DFT results

Formula & Space group & System & observed & Theory & Remark & Result \\
\hline
Ge₂Si₅C & Pm, no. 6 & neutral vacant Si site (site 3 of 5), pure-element reservoirs, 32-atom supercell & - & DFT (PBE) & - & formation enthalpy 1.57 eV \\
hafnium ditelluride (HfTe₂) & P3̄m1, no. 164 & 2D slab, 2-layer stack & - & PBE+D3(BJ) & - & work function 4.76 eV \\
Cu6Zn & C2/m & (100) surface, 10.3 Å film & - & DFT (PBEsol) & - & work function 4.56 eV \\
(112̄0)-oriented Al₂NP surface & R3m, no. 160 & 6.9 Å slab & - & hybrid DFT (HSE06) & - & calculated electronic band gap 2.20 eV \\
(010)-oriented In₂Te₂S surface & Cm, no. 8 & 8.5 Å slab & - & DFT-LDA & - & calculated lowest direct band-gap energy E_dir 1.155 eV \\
CuAgIn₂Se₄ & I4̄, no. 82 & - & - & DFT (PBE) & - & D_calc 5.486 g cm⁻³; average distance from each atom to its closest neighbor 2.527 angstrom; lattice parameter a 6.006 angstrom; length of lattice vector c 12.03 angstrom; mean interatomic distance between copper and its 4 nearest neighbouring atoms 2.449 angstrom; mean interatomic distance between silver and its 4 nearest neighbouring atoms 2.659 angstrom \\
(110)-oriented rock salt barium telluride surface & Fm3̄m, no. 225 & 19.7 Å slab & BaTe (cubic, Fm-3m): electron affinity = 1.43 eV (298 K) & RPBE+D3 & - & E_vac − E_CBM 2.51 eV \\
(001)-oriented alpha-PbO2-type germania surface & - & 9.6 Å slab & - & HSE06@PBE & - & E_vac − E_CBM 4.78 eV \\
CsCl-type ScRh & - & neutral vacant Rh site, 32-atom supercell, Rh-rich conditions & - & r2SCAN+D3(BJ)-ATM & - & formation enthalpy 2.61 eV \\
InGaPAs & R3m & neutral P vacancy, 28-atom cell, from the pure elements & - & WC & doubtful: it includes the strain energy of another functional's geometry & formation enthalpy 2.68 eV \\
chromium(II) fluoride (CrF₂) & P2₁/c, no. 14 & (001) facet, 7.1 Å slab & - & DFT (r2SCAN) & - & work function 4.25 eV \\
Sb₂Se₂Te & R3̄m, no. 166 & 2D slab, 2-layer stack & - & r2SCAN+D3(BJ) & - & energy of cleavage 0.34 J/m^2 \\
Li₁₆BC₁₅ & Fmm2, no. 42 & - & - & DFT-LDA & - & largest atomic spin magnetic moment 0.138 μB \\
ZrMoSe₂Te₂ & Pm, no. 6 & 2D slab, 1 ML & - & r2SCAN+rVV10 & - & energy of cleavage 0.34 J/m^2 \\
ordered GaTe₀.₅Se₀.₅ & P3m1, no. 156 & 2D slab, 4-layer stack & - & PBE+D3(BJ) & - & E_vac − E_CBM 4.05 eV \\
CuPt-ordered In₀.₅Ga₀.₅As & R3m, no. 160 & Zn incorporated on the In sublattice, -1% (0001) biaxial strain ({111} of the parent cubic lattice), 14.3% Zn-doped & - & PBEsol+D3 & - & calculated highest occupied to lowest unoccupied eigenvalue gap 0.000 eV \\
(100)-oriented K₂PbPCl surface & Cmmm, no. 65 & 9.8 Å slab & - & DFT (PBE) & doubtful & work function 2.77 eV \\
indium antimonide (InSb) & - & (110) facet, 11.7 Å slab & - & DFT (PBE) & - & E_surf 0.36 J/m^2 \\
zirconium silicate (ZrSiO₄) & P2, no. 3 & - & ZrSiO4 (phase not stated): static permittivity = 12.6 & DFT (r2SCAN) & - & ε(0) 6.4 \\
ZnN₄H₈Br₂ & C2/m, no. 12 & - & - & DFT (r2SCAN) & - & lattice parameter a 9.309 angstrom; length of lattice vector b 8.257 angstrom; length of lattice vector c 4.179 angstrom \\
Pb₅SnS₄Se₂ & P1, no. 1 & - & - & DFT (PBEsol) & - & lattice parameter a 4.201 angstrom; length of lattice vector b 8.404 angstrom; length of lattice vector c 9.395 angstrom \\
(100)-oriented matlockite-type BaFCl surface & - & 11.1 Å slab & - & HSE06@PBE & - & calculated lowest direct band-gap energy E_dir 6.185 eV \\
(001)-oriented trirutile zinc antimonate surface & - & 18.7 Å slab & - & DFT (PBEsol) & - & IP 7.12 eV \\
(112̄0)-oriented Cd₂AsBr surface & P3m1, no. 156 & 4.5 Å slab & - & DFT (PBE) & - & average distance from each atom to its closest neighbor 2.599 angstrom; slab thickness between the outermost nuclei 3.306 angstrom; smallest interatomic separation 2.546 angstrom \\